Computed values

The Fe_As[0] defect in Fe3As in Pm-3n (32-atom supercell, Fe-rich conditions) was studied in DFT-PBEsol, where its formation energy equals 0.6 eV.
The V_C[0] defect (next to 4 Nb and 2 Ta) in HfTaNbC3 in P4mm (relative to the pure elements, supercell of 48 atoms) was studied in DFT-r2SCAN, where its formation energy equals 0.5 eV.
Within DFT-r2SCAN, the V_Ta[0] defect (next to 1 Co, 4 Mo and 3 Ru) in Ta4Mo2RuCo in R-3m (relative to the pure elements, supercell of 32 atoms) is found to have a formation energy of 4.6 eV.
The V_K[0] defect in KBr3 in R-3m (32-atom supercell, Br-rich conditions) was studied in DFT-PBEsol, where its formation energy equals 0.2 eV.
Within DFT-PBEsol, the V_Ni[0] defect (next to 8 Co and 4 Ni) in Co3PdNi3 in I4mm (relative to the pure elements, supercell of 35 atoms) is found to have a formation energy of 2.0 eV.
The In_Pd[0] defect (14-fold site) in CaPd4In2Sn in R-3m (relative to the pure elements, supercell of 32 atoms) was studied in DFT-HSE06 (remark: doubtful: it includes the strain energy of another functional's geometry), where its formation energy equals 2.2 eV.
A neutral Hg vacancy (site 2 of 3) in BeHg3S4 in Cm (32-atom cell, from the pure elements) was studied in DFT-r2SCAN, where its formation energy equals 2.3 eV.
Within rev-vdW-DF2, a neutral Zr vacancy (site 1 of 2) in HfZr3N4 in P-6m2 (32-atom cell, from the pure elements) (remark: doubtful: it includes the strain energy of another functional's geometry) is found to have a formation energy of 4.5 eV.
Within DFT-HSE06, the V_Ti[0] defect (next to 6 N) in Ti4NbCN4 in R-3m (relative to the pure elements, supercell of 40 atoms) (remark: doubtful: it includes the strain energy of another functional's geometry) is found to have a formation energy of 3.2 eV.
Within DFT-PBEsol, the v_C[0] defect (next to 3 Cr and 3 V) in Ti2V2CrC5 in R3m (relative to the pure elements, supercell of 40 atoms) (remark: doubtful: the cells may differ in a second way, such as a distortion that only some of them made, so their differences needn't come from the stated change) is found to have a formation energy of -1.0 eV.
The Ga_i[0] defect in Ga2AlNP2 in Cm (relative to the pure elements, supercell of 36 atoms) was studied in SG4 (remark: doubtful: it includes the strain energy of another functional's geometry), where its formation energy equals 0.9 eV.
The Al_Y[0] defect in YSc2AlN4 in R-3m (relative to the pure elements, supercell of 32 atoms) was studied in DFT (LDA) (remark: doubtful: it includes the strain energy of another functional's geometry), where its formation energy equals 2.2 eV.